DFT results

| Formula | Space group | Case | Theory | Remark | Result |
|---|---|---|---|---|---|
| B1 MgO | - | B-on-Mg substitution, charge +1, B relaxed off the site, no free-carrier scattering, 1e20 defects/cm³ | PBEsol (partly with r2SCAN force constants) + T-matrix and Boltzmann transport | the same calculation in r2SCAN missed its lab check on dopants that give free carriers; the defect's scattering is probably a little low | mean inverse phonon lifetime at 2 THz from defect-induced force-constant changes alone 1.1 ns⁻¹; mean inverse phonon lifetime at 3 THz from defect-induced force-constant changes alone 5.2 ns⁻¹; mean inverse phonon lifetime at 4 THz from defect-induced force-constant changes alone 17 ns⁻¹; mean inverse phonon lifetime at 6 THz from defect-induced force-constant changes alone 190 ns⁻¹; mean inverse phonon lifetime at 8 THz from defect-induced force-constant changes alone 150 ns⁻¹; mean inverse phonon lifetime at 12 THz from defect-induced force-constant changes alone 220 ns⁻¹ |
| diamond-cubic Ge | Fd-3m | interstitial Au, charge +1, no free-carrier scattering, 1e20 defects/cm³ | HSE06 (partly with r2SCAN force constants) + T-matrix and Boltzmann transport | the same calculation in r2SCAN missed its lab check on dopants that give free carriers; rough, as an atom is too loosely held to be harmonic | mean inverse phonon lifetime at 0.5 THz from defect-induced force-constant changes alone 0.038 ns⁻¹; mean inverse phonon lifetime at 1 THz from defect-induced force-constant changes alone 0.74 ns⁻¹; mean inverse phonon lifetime at 1.5 THz from defect-induced force-constant changes alone 13 ns⁻¹; mean inverse phonon lifetime at 2 THz from defect-induced force-constant changes alone 81 ns⁻¹; mean inverse phonon lifetime at 3 THz from defect-induced force-constant changes alone 72 ns⁻¹; mean inverse phonon lifetime at 4 THz from defect-induced force-constant changes alone 97 ns⁻¹ |
| α-Al2O3 | R-3c | Re on Al's site, charge +1, 3 unpaired electrons, no free-carrier scattering, 1e20 defects/cm³ | r2SCAN + T-matrix and Boltzmann transport | this method missed its lab check on dopants that give free carriers; the defect's scattering is probably a little low; leaves out scattering by the defect's spin or reorientation | mean inverse phonon lifetime at 2 THz from defect-induced force-constant changes alone 0.33 ns⁻¹; mean inverse phonon lifetime at 3 THz from defect-induced force-constant changes alone 1.8 ns⁻¹; mean inverse phonon lifetime at 4 THz from defect-induced force-constant changes alone 5.8 ns⁻¹; mean inverse phonon lifetime at 6 THz from defect-induced force-constant changes alone 26 ns⁻¹; mean inverse phonon lifetime at 8 THz from defect-induced force-constant changes alone 52 ns⁻¹; mean inverse phonon lifetime at 12 THz from defect-induced force-constant changes alone 110 ns⁻¹ |
| 4H-SiC | P63mc | Al on Si's site, 4H polytype, hexagonal (h) Si site, charge -1, no free-carrier scattering, 1e20 defects/cm³ | r2SCAN + T-matrix and Boltzmann transport | this method missed its lab check on dopants that give free carriers; the defect's scattering is probably a little low | mean inverse phonon lifetime at 2 THz from defect-induced force-constant changes alone 0.011 ns⁻¹; mean inverse phonon lifetime at 3 THz from defect-induced force-constant changes alone 0.054 ns⁻¹; mean inverse phonon lifetime at 4 THz from defect-induced force-constant changes alone 0.18 ns⁻¹; mean inverse phonon lifetime at 6 THz from defect-induced force-constant changes alone 1.6 ns⁻¹; mean inverse phonon lifetime at 8 THz from defect-induced force-constant changes alone 14 ns⁻¹; mean inverse phonon lifetime at 12 THz from defect-induced force-constant changes alone 23 ns⁻¹ |
| zincblende Ge0.5Si0.5 | - | P-on-Ge substitution, ordered model, charge +1, no free-carrier scattering, 1e20 defects/cm³ | PBEsol (partly with r2SCAN force constants) + T-matrix and Boltzmann transport | the same calculation in r2SCAN missed its lab check on dopants that give free carriers; the real, disordered material conducts heat much less well | mean inverse phonon lifetime at 0.5 THz from defect-induced force-constant changes alone 0.00045 ns⁻¹; mean inverse phonon lifetime at 1 THz from defect-induced force-constant changes alone 0.0071 ns⁻¹; mean inverse phonon lifetime at 1.5 THz from defect-induced force-constant changes alone 0.046 ns⁻¹; mean inverse phonon lifetime at 2 THz from defect-induced force-constant changes alone 0.43 ns⁻¹; mean inverse phonon lifetime at 3 THz from defect-induced force-constant changes alone 17 ns⁻¹; mean inverse phonon lifetime at 4 THz from defect-induced force-constant changes alone 17 ns⁻¹ |
| monoclinic HfO2 | - | Li-on-Hf substitution, charge -3, no free-carrier scattering, 1e20 defects/cm³ | r2SCAN + T-matrix and Boltzmann transport | this method missed its lab check on dopants that give free carriers; the defect's scattering is probably a little low; the host's anharmonic force constants fit less well than usual; rough, as an atom is too loosely held to be harmonic | mean inverse phonon lifetime at 1.5 THz from defect-induced force-constant changes alone 55 ns⁻¹; mean inverse phonon lifetime at 2 THz from defect-induced force-constant changes alone 70 ns⁻¹; mean inverse phonon lifetime at 3 THz from defect-induced force-constant changes alone 90 ns⁻¹; mean inverse phonon lifetime at 4 THz from defect-induced force-constant changes alone 87 ns⁻¹; mean inverse phonon lifetime at 6 THz from defect-induced force-constant changes alone 110 ns⁻¹; mean inverse phonon lifetime at 8 THz from defect-induced force-constant changes alone 110 ns⁻¹ |
| w-AlN | - | As-on-Al substitution, charge +2, no free-carrier scattering, 1e20 defects/cm³ | r2SCAN + T-matrix and Boltzmann transport | this method missed its lab check on dopants that give free carriers; the defect's scattering is probably a little low | mean inverse phonon lifetime at 2 THz from defect-induced force-constant changes alone 0.044 ns⁻¹; mean inverse phonon lifetime at 3 THz from defect-induced force-constant changes alone 0.28 ns⁻¹; mean inverse phonon lifetime at 4 THz from defect-induced force-constant changes alone 0.94 ns⁻¹; mean inverse phonon lifetime at 6 THz from defect-induced force-constant changes alone 6.2 ns⁻¹; mean inverse phonon lifetime at 8 THz from defect-induced force-constant changes alone 34 ns⁻¹; mean inverse phonon lifetime at 12 THz from defect-induced force-constant changes alone 40 ns⁻¹ |
| diamond (C) | - | substitutional Sc dopant, charge -1, no free-carrier scattering, 1e20 defects/cm³ | HSE06 (partly with r2SCAN force constants) + T-matrix and Boltzmann transport | the same calculation in r2SCAN missed its lab check on dopants that give free carriers; from a small supercell, whose images affect the defect strongly | mean inverse phonon lifetime at 4 THz from defect-induced force-constant changes alone 6.2 ns⁻¹; mean inverse phonon lifetime at 6 THz from defect-induced force-constant changes alone 180 ns⁻¹; mean inverse phonon lifetime at 8 THz from defect-induced force-constant changes alone 410 ns⁻¹; mean inverse phonon lifetime at 12 THz from defect-induced force-constant changes alone 91 ns⁻¹; mean inverse phonon lifetime at 16 THz from defect-induced force-constant changes alone 190 ns⁻¹; mean inverse phonon lifetime at 24 THz from defect-induced force-constant changes alone 130 ns⁻¹ |
| α-Ga2O3 | R-3c, No. 167 | C-on-Ga substitution, charge +1, C relaxed off the site, no free-carrier scattering, 1e20 defects/cm³ | HSE06 (partly with r2SCAN force constants) + T-matrix and Boltzmann transport | the same calculation in r2SCAN missed its lab check on dopants that give free carriers; the defect's scattering is probably a little low | mean inverse phonon lifetime at 1.5 THz from defect-induced force-constant changes alone 6.7 ns⁻¹; mean inverse phonon lifetime at 2 THz from defect-induced force-constant changes alone 21 ns⁻¹; mean inverse phonon lifetime at 3 THz from defect-induced force-constant changes alone 120 ns⁻¹; mean inverse phonon lifetime at 4 THz from defect-induced force-constant changes alone 150 ns⁻¹; mean inverse phonon lifetime at 6 THz from defect-induced force-constant changes alone 160 ns⁻¹; mean inverse phonon lifetime at 8 THz from defect-induced force-constant changes alone 180 ns⁻¹ |
| bixbyite In2O3 | Ia-3, No. 206 | Fe interstitial, charge +2, 4 unpaired electrons, no free-carrier scattering, 1e20 defects/cm³ | r2SCAN + T-matrix and Boltzmann transport | this method missed its lab check on dopants that give free carriers; the defect's scattering is probably a little low; leaves out scattering by the defect's spin or reorientation; rough, as an atom is too loosely held to be harmonic | mean inverse phonon lifetime at 0.5 THz from defect-induced force-constant changes alone 0.36 ns⁻¹; mean inverse phonon lifetime at 1 THz from defect-induced force-constant changes alone 32 ns⁻¹; mean inverse phonon lifetime at 1.5 THz from defect-induced force-constant changes alone 75 ns⁻¹; mean inverse phonon lifetime at 2 THz from defect-induced force-constant changes alone 170 ns⁻¹; mean inverse phonon lifetime at 3 THz from defect-induced force-constant changes alone 110 ns⁻¹; mean inverse phonon lifetime at 4 THz from defect-induced force-constant changes alone 90 ns⁻¹ |
| zinc-blende InP | F-43m | interstitial O, neutral, 1e20 defects/cm³ | PBEsol (partly with r2SCAN force constants) + T-matrix and Boltzmann transport | the same calculation in r2SCAN missed its lab check; rough, as an atom is too loosely held to be harmonic | mean inverse phonon lifetime at 0.5 THz from defect-induced force-constant changes alone 0.057 ns⁻¹; mean inverse phonon lifetime at 1 THz from defect-induced force-constant changes alone 68 ns⁻¹; mean inverse phonon lifetime at 1.5 THz from defect-induced force-constant changes alone 38 ns⁻¹; mean inverse phonon lifetime at 2 THz from defect-induced force-constant changes alone 41 ns⁻¹; mean inverse phonon lifetime at 3 THz from defect-induced force-constant changes alone 3.9 ns⁻¹ |
| ZnInGaO4 | R3m | P on O's site, ordered model, (3 Ga + 1 Zn)-coordinated O site, charge -1, no free-carrier scattering, 1e20 defects/cm³ | r2SCAN + T-matrix and Boltzmann transport | this method missed its lab check on dopants that give free carriers; the defect's scattering is probably a little low; the real, disordered material conducts heat much less well | mean inverse phonon lifetime at 0.5 THz from defect-induced force-constant changes alone 0.092 ns⁻¹; mean inverse phonon lifetime at 1 THz from defect-induced force-constant changes alone 2.2 ns⁻¹; mean inverse phonon lifetime at 1.5 THz from defect-induced force-constant changes alone 27 ns⁻¹; mean inverse phonon lifetime at 2 THz from defect-induced force-constant changes alone 190 ns⁻¹; mean inverse phonon lifetime at 3 THz from defect-induced force-constant changes alone 84 ns⁻¹; mean inverse phonon lifetime at 4 THz from defect-induced force-constant changes alone 78 ns⁻¹ |
| BN | F-43m | interstitial Li, charge +1, no free-carrier scattering, 1e20 defects/cm³ | r2SCAN + T-matrix and Boltzmann transport | this method missed its lab check on dopants that give free carriers; the defect's scattering is probably a little low | mean inverse phonon lifetime at 3 THz from defect-induced force-constant changes alone 0.031 ns⁻¹; mean inverse phonon lifetime at 4 THz from defect-induced force-constant changes alone 0.10 ns⁻¹; mean inverse phonon lifetime at 6 THz from defect-induced force-constant changes alone 0.55 ns⁻¹; mean inverse phonon lifetime at 8 THz from defect-induced force-constant changes alone 1.8 ns⁻¹; mean inverse phonon lifetime at 12 THz from defect-induced force-constant changes alone 8.9 ns⁻¹; mean inverse phonon lifetime at 16 THz from defect-induced force-constant changes alone 34 ns⁻¹ |
| α-GaN | - | Be-on-Ga substitution, charge -1, no free-carrier scattering, 1e20 defects/cm³ | PBEsol (partly with r2SCAN force constants) + T-matrix and Boltzmann transport | the same calculation in r2SCAN missed its lab check on dopants that give free carriers; the defect's scattering is probably a little low | mean inverse phonon lifetime at 1 THz from defect-induced force-constant changes alone 0.0061 ns⁻¹; mean inverse phonon lifetime at 1.5 THz from defect-induced force-constant changes alone 0.042 ns⁻¹; mean inverse phonon lifetime at 2 THz from defect-induced force-constant changes alone 0.17 ns⁻¹; mean inverse phonon lifetime at 3 THz from defect-induced force-constant changes alone 1.3 ns⁻¹; mean inverse phonon lifetime at 4 THz from defect-induced force-constant changes alone 8.9 ns⁻¹; mean inverse phonon lifetime at 6 THz from defect-induced force-constant changes alone 25 ns⁻¹ |
| diamond cubic Si | Fd-3m, No. 227 | substitutional Sb dopant, charge +1, no free-carrier scattering, 1e20 defects/cm³ | PBEsol (partly with r2SCAN force constants) + T-matrix and Boltzmann transport | the same calculation in r2SCAN missed its lab check on dopants that give free carriers | mean inverse phonon lifetime at 1 THz from defect-induced force-constant changes alone 0.0040 ns⁻¹; mean inverse phonon lifetime at 1.5 THz from defect-induced force-constant changes alone 0.026 ns⁻¹; mean inverse phonon lifetime at 2 THz from defect-induced force-constant changes alone 0.12 ns⁻¹; mean inverse phonon lifetime at 3 THz from defect-induced force-constant changes alone 3.7 ns⁻¹; mean inverse phonon lifetime at 4 THz from defect-induced force-constant changes alone 25 ns⁻¹; mean inverse phonon lifetime at 6 THz from defect-induced force-constant changes alone 13 ns⁻¹ |
| zincblende GaP | F-43m, No. 216 | C-on-Ga substitution, charge +1, no free-carrier scattering, 1e20 defects/cm³ | r2SCAN + T-matrix and Boltzmann transport | this method missed its lab check on dopants that give free carriers; the defect's scattering is probably a little low | mean inverse phonon lifetime at 0.5 THz from defect-induced force-constant changes alone 0.0028 ns⁻¹; mean inverse phonon lifetime at 1 THz from defect-induced force-constant changes alone 0.051 ns⁻¹; mean inverse phonon lifetime at 1.5 THz from defect-induced force-constant changes alone 0.39 ns⁻¹; mean inverse phonon lifetime at 2 THz from defect-induced force-constant changes alone 2.6 ns⁻¹; mean inverse phonon lifetime at 3 THz from defect-induced force-constant changes alone 31 ns⁻¹ |